Computed values

hydroxylated α-cristobalite SiO$_{2}$(101) (single silanols, 4.9 OH/nm²), O atom (in C6H20HfN3O3Sn; bonded to Sn and Hf; accepting an H bond from O) of the adsorbed product of the step Hf-O-H* + Sn(NMe2)4 → Hf-O-Sn(NMe2)3* + HNMe2 (earlier: HfCl4 binds at O-H and loses Cl as HCl, then H2O replaces the grafted group's Cl with OH, releasing HCl (three times)), surface coverage 0.61 nm⁻² | r2SCAN on r2SCAN+rVV10 geometries (remark: the product may have lower forms) | Q$_{Bader}$ of O (ground state) -1.27 e | Bader charge of O with the core hole (hole charge included) -0.77 e | core-hole-induced increase in the adsorbate's Bader electron count (overestimates CT) 0.14
cubic AlSb, As on the Al site, defect charge q = 0, n$_{def}$ = 1 × 10^20 cm^-3, T = 300 K, RTA solution | PBEsol (partly with r2SCAN force constants) + T-matrix and Boltzmann transport (remark: the same calculation in r2SCAN missed its lab check; from a small supercell, whose images affect the defect strongly) | vibrational frequency below which modes carry 50% of the phonon heat flux 1.2 THz | phonon mean free path at 50% cumulative thermal conductivity 160 nm
a-In–Ga–Zn–O with cation ratio In:Ga:Zn = 3:1:2, O atom (neighbours Zn at 2.07 Å (which has 4 O), In at 2.15 Å (5 O), In at 2.20 Å (5 O), In at 2.25 Å (5 O); 3.34 Å from the defect) at an O vacancy (charge +2; the missing O was bonded to 3 In and 1 Zn; nearest metals Zn at 1.9 Å, In at 1.9 Å, In at 2.6 Å, In at 2.9 Å and In at 3.0 Å) | HSE06 ΔSCF on r2SCAN geometries (remark: not checked against measurements; a learned potential made the glass; without the cell's charged background, about 0.2 eV higher per unit of positive charge) | O 1s XPS binding energy shift vs. the mean over O atoms in the defect-free film 0.61 eV
bare tungsten(110), reaction pyridine → C5H4N* + H* (by C-H scission), lateral cell area: 1.13 nm² | RPBE//r2SCAN+rVV10 (remark: r2SCAN+rVV10 missed its lab check on barriers) | activation barrier relative to the adsorbed state 0.76 eV | apparent barrier (transition state vs. separated reactants) -0.56 eV